Computed values

rhombohedral Sr₂CuO₂Br (R-3m, No. 166) by DFT-r2SCAN -> rms displacement along one axis at 0 K (Sr) 0.044 Å, rms displacement along one axis at 0 K (Cu) 0.049 Å, rms displacement along one axis at 0 K (O) 0.061 Å, rms displacement along one axis at 0 K (Br) 0.049 Å
cubic In₃AlSb₄ (P-43m, No. 215), hole carriers by r2SCAN+SOC (remark: The undoped crystal's own electrons and holes change the coefficient by 10 μV/K or more up to 10¹⁸ per cm³ at 600 K and up to 10¹⁹ at 900 K, and the second set's often at heavier doping and lower temperature too. Those values, of which some even have their sign reversed, hang on the gap, and on giving electrons and holes the same relaxation time. r2SCAN usually makes a gap too narrow. HSE06 gives these bands a gap of 0.60 eV) -> highest power factor over relaxation time (300 K) 4.8 ×10¹⁰ W/(m K² s), highest power factor over relaxation time (600 K) 17 ×10¹⁰ W/(m K² s), highest power factor over relaxation time (900 K) 37 ×10¹⁰ W/(m K² s)
tetragonal ThPd₂Ge₂ (I4/mmm, No. 139) by DFT-r2SCAN -> resistivity at 300 K 22.0 μΩ cm
gamma-Zn₃(PO₄)₂ by DFT-r2SCAN -> vibrational free energy (50 K) 84 meV/atom, vibrational free energy (100 K) 82 meV/atom, vibrational free energy (200 K) 73 meV/atom, vibrational free energy (298 K) 57 meV/atom, vibrational free energy (600 K) -25 meV/atom, vibrational free energy (1000 K) -186 meV/atom
RbGaCl4 (Pnma), holes by HSE06+SOC (remark: The holes are so heavy that they may hop rather than move in bands, which the calculation assumes) -> Seebeck coefficient at 300 K (doping 1e+18 per cm³) 729 μV/K, Seebeck coefficient at 300 K (doping 1e+19 per cm³) 530 μV/K, Seebeck coefficient at 300 K (doping 1e+20 per cm³) 333 μV/K, Seebeck coefficient at 300 K (doping 1e+21 per cm³) 142 μV/K
GeNb3S6 (P63/mcm) by HSE06+SOC -> undoped conductivity over relaxation time (300 K) 130 ×10¹⁸ per Ω m s, undoped conductivity over relaxation time (600 K) 130 ×10¹⁸ per Ω m s, undoped conductivity over relaxation time (900 K) 130 ×10¹⁸ per Ω m s
cubic BaGd₂O₄ (Fd-3m, No. 227), for T = 300 K by DFT-r2SCAN -> cubic forces at classical thermal displacements percent of harmonic 16, four phonon percent of heat carrying phonons scattering 3, tunnelling percent of conductivity 5
tetragonal Cu₂ZnSnS₄ (P-42c, No. 112) by DFT-r2SCAN -> static permittivity 11.9
CaTeO3 (P21) by DFT-r2SCAN (remark: signs depend on the cell's orientation) -> second-harmonic coefficient (d22) 1.99 pm/V, second-harmonic coefficient (d23) 1.00 pm/V, second-harmonic coefficient (d14) -0.40 pm/V, second-harmonic coefficient (d16) -0.14 pm/V
tetragonal Ba₃Tb₂O₅Cl₂ (I4/mmm, No. 139) by DFT-r2SCAN (remark: 4f levels left out) -> energy above hull 6 meV/atom, density 5.93 g/cm³
PbAs2O4 (P21/c), at 300 K by DFT-r2SCAN -> cubic forces at classical thermal displacements percent of harmonic 16, four phonon percent of heat carrying phonons scattering 15, tunnelling percent of conductivity 16
FeGeMoO6 (P42nm) by r2SCAN+U -> vibrational free energy (50 K) 75 meV/atom, vibrational free energy (100 K) 74 meV/atom, vibrational free energy (200 K) 68 meV/atom, vibrational free energy (298 K) 55 meV/atom, vibrational free energy (600 K) -19 meV/atom, vibrational free energy (1000 K) -171 meV/atom